Computed values

Calculations on Li4CuPu3S8 (R-3m) with r2SCAN meta-GGA yield a Cu 3d partial density of states at the Fermi level per eV per Cu atom of 1.23, a Pu 6d partial density of states at the Fermi level per eV per Pu atom of 0.074, a Pu 5f partial density of states at the Fermi level per eV per Pu atom of 2.18 and a S 3p partial density of states at the Fermi level per eV per S atom of 0.18. Calculations on La2SnAs (Cmcm) with r2SCAN+rVV10 yield a La 5d partial density of states at the Fermi level per eV per La atom of 0.72, a La 4f partial density of states at the Fermi level per eV per La atom of 0.044, a Sn 5s partial density of states at the Fermi level per eV per Sn atom of 0.004, a Sn 5p partial density of states at the Fermi level per eV per Sn atom of 0.38, an As 4s partial density of states at the Fermi level per eV per As atom of 0.001 and an As 4p partial density of states at the Fermi level per eV per As atom of 0.042. Calculations on Hf2CoIn (#12) with r2SCAN meta-GGA yield a Hf 5d partial density of states at the Fermi level per eV per Hf atom of 0.75, a Co 3d partial density of states at the Fermi level per eV per Co atom of 0.80, an In 5s partial density of states at the Fermi level per eV per In atom of 0.053 and an In 5p partial density of states at the Fermi level per eV per In atom of 0.41. Calculations on TiPd5Sn (#123) with r2SCAN meta-GGA yield a Ti 3d partial density of states at the Fermi level per eV per Ti atom of 0.48, a Pd 4d partial density of states at the Fermi level per eV per Pd atom of 0.086, a Sn 5s partial density of states at the Fermi level per eV per Sn atom of 0.083 and a Sn 5p partial density of states at the Fermi level per eV per Sn atom of 0.30. With r2SCAN meta-GGA, we obtain for NdNi2Ge2 (#139) a Nd 5d partial density of states at the Fermi level per eV per Nd atom of 0.74, a Ni 3d partial density of states at the Fermi level per eV per Ni atom of 0.83, a Ge 4s partial density of states at the Fermi level per eV per Ge atom of 0.041 and a Ge 4p partial density of states at the Fermi level per eV per Ge atom of 0.34. Calculations on Pd5Si (#12) with r2SCAN meta-GGA yield a Pd 4d partial density of states at the Fermi level per eV per Pd atom of 0.40 and a Si 3p partial density of states at the Fermi level per eV per Si atom of 0.32. With r2SCAN meta-GGA, we obtain for Ca8LaPd6 (#148) a Ca 3d partial density of states at the Fermi level per eV per Ca atom of 0.26, a La 5d partial density of states at the Fermi level per eV per La atom of 0.45, a La 4f partial density of states at the Fermi level per eV per La atom of 0.062 and a Pd 4d partial density of states at the Fermi level per eV per Pd atom of 0.056. With r2SCAN meta-GGA, we obtain for Ag2Au7Al2 (#44) an Ag 4d partial density of states at the Fermi level per eV per Ag atom of 0.042, an Au 5d partial density of states at the Fermi level per eV per Au atom of 0.077 and an Al 3p partial density of states at the Fermi level per eV per Al atom of 0.36. With r2SCAN meta-GGA, we obtain for Sr3Al3Si2 (#63) a Sr 4d partial density of states at the Fermi level per eV per Sr atom of 0.44, an Al 3p partial density of states at the Fermi level per eV per Al atom of 0.30 and a Si 3p partial density of states at the Fermi level per eV per Si atom of 0.12. Calculations on Fe6CoGe (#123) with r2SCAN meta-GGA yield a Fe 3d partial density of states at the Fermi level per eV per Fe atom of 0.58, a Co 3d partial density of states at the Fermi level per eV per Co atom of 0.16, a Ge 4s partial density of states at the Fermi level per eV per Ge atom of 0.051 and a Ge 4p partial density of states at the Fermi level per eV per Ge atom of 0.24. Calculations on Ba6RhPdAu2 (#146) with r2SCAN meta-GGA yield a Ba 5d partial density of states at the Fermi level per eV per Ba atom of 0.71, a Rh 4d partial density of states at the Fermi level per eV per Rh atom of 0.20, a Pd 4d partial density of states at the Fermi level per eV per Pd atom of 0.071 and an Au 5d partial density of states at the Fermi level per eV per Au atom of 0.023. With r2SCAN meta-GGA, we obtain for La4ScMg5 (P4/mmm) a La 5d partial density of states at the Fermi level per eV per La atom of 1.18, a La 4f partial density of states at the Fermi level per eV per La atom of 0.10 and a Sc 3d partial density of states at the Fermi level per eV per Sc atom of 1.21. With r2SCAN meta-GGA, we obtain for Zr3Ni2Ru (P4/mmm) a Zr 4d partial density of states at the Fermi level per eV per Zr atom of 0.80, a Ni 3d partial density of states at the Fermi level per eV per Ni atom of 0.60 and a Ru 4d partial density of states at the Fermi level per eV per Ru atom of 0.33. Calculations on Ni5GaTe2 (#139) with r2SCAN+rVV10 yield a Ni 3d partial density of states at the Fermi level per eV per Ni atom of 0.38, a Ga 4s partial density of states at the Fermi level per eV per Ga atom of 0.005, a Ga 4p partial density of states at the Fermi level per eV per Ga atom of 0.10, a Te 5s partial density of states at the Fermi level per eV per Te atom of 0.005 and a Te 5p partial density of states at the Fermi level per eV per Te atom of 0.36. Calculations on PuRu2Si2 (#139) with r2SCAN meta-GGA yield a Pu 6d partial density of states at the Fermi level per eV per Pu atom of 0.42, a Pu 5f partial density of states at the Fermi level per eV per Pu atom of 0.51, a Ru 4d partial density of states at the Fermi level per eV per Ru atom of 0.38 and a Si 3p partial density of states at the Fermi level per eV per Si atom of 0.18. With r2SCAN meta-GGA, we obtain for Ca2VPt7P3 (#119) a Ca 3d partial density of states at the Fermi level per eV per Ca atom of 0.15, a V 3d partial density of states at the Fermi level per eV per V atom of 0.95, a Pt 5d partial density of states at the Fermi level per eV per Pt atom of 0.35 and a P 3p partial density of states at the Fermi level per eV per P atom of 0.29. Calculations on Sr2ZnScO5 (#36) with r2SCAN meta-GGA yield a Sr 4d partial density of states at the Fermi level per eV per Sr atom of 0.042, a Zn 3d partial density of states at the Fermi level per eV per Zn atom of 0.25, a Sc 3d partial density of states at the Fermi level per eV per Sc atom of 0.039 and an O 2p partial density of states at the Fermi level per eV per O atom of 0.82. With r2SCAN meta-GGA, we obtain for Sr4RhGa3 (#25) a Sr 4d partial density of states at the Fermi level per eV per Sr atom of 0.43, a Rh 4d partial density of states at the Fermi level per eV per Rh atom of 0.42, a Ga 4s partial density of states at the Fermi level per eV per Ga atom of 0.022 and a Ga 4p partial density of states at the Fermi level per eV per Ga atom of 0.76. Calculations on PaCoP (#164) with r2SCAN meta-GGA yield a Pa 6d partial density of states at the Fermi level per eV per Pa atom of 0.56, a Pa 5f partial density of states at the Fermi level per eV per Pa atom of 0.96, a Co 3d partial density of states at the Fermi level per eV per Co atom of 0.35 and a P 3p partial density of states at the Fermi level per eV per P atom of 0.070. Calculations on ScHfIn2 (#123) with r2SCAN meta-GGA yield a Sc 3d partial density of states at the Fermi level per eV per Sc atom of 0.73, a Hf 5d partial density of states at the Fermi level per eV per Hf atom of 0.86, an In 5s partial density of states at the Fermi level per eV per In atom of 0.021 and an In 5p partial density of states at the Fermi level per eV per In atom of 0.17. With r2SCAN+rVV10, we obtain for La4GeTe3 (#139) a La 5d partial density of states at the Fermi level per eV per La atom of 0.62, a La 4f partial density of states at the Fermi level per eV per La atom of 0.12, a Ge 4s partial density of states at the Fermi level per eV per Ge atom of 0.003, a Ge 4p partial density of states at the Fermi level per eV per Ge atom of 0.17, a Te 5s partial density of states at the Fermi level per eV per Te atom of 0.003 and a Te 5p partial density of states at the Fermi level per eV per Te atom of 0.055. With r2SCAN meta-GGA, we obtain for Sr3Cu4Ga4 (#217) a Sr 4d partial density of states at the Fermi level per eV per Sr atom of 0.66, a Cu 3d partial density of states at the Fermi level per eV per Cu atom of 0.18, a Ga 4s partial density of states at the Fermi level per eV per Ga atom of 0.027 and a Ga 4p partial density of states at the Fermi level per eV per Ga atom of 0.74. With r2SCAN meta-GGA, we obtain for La2CoIr3Si4 (P-4m2) a La 5d partial density of states at the Fermi level per eV per La atom of 0.71, a La 4f partial density of states at the Fermi level per eV per La atom of 0.092, a Co 3d partial density of states at the Fermi level per eV per Co atom of 0.74, an Ir 5d partial density of states at the Fermi level per eV per Ir atom of 0.48 and a Si 3p partial density of states at the Fermi level per eV per Si atom of 0.40. With r2SCAN meta-GGA, we obtain for SrIr2CuGa4 (R-3m) a Sr 4d partial density of states at the Fermi level per eV per Sr atom of 0.46, an Ir 5d partial density of states at the Fermi level per eV per Ir atom of 0.79, a Cu 3d partial density of states at the Fermi level per eV per Cu atom of 0.13, a Ga 4s partial density of states at the Fermi level per eV per Ga atom of 0.052 and a Ga 4p partial density of states at the Fermi level per eV per Ga atom of 0.35.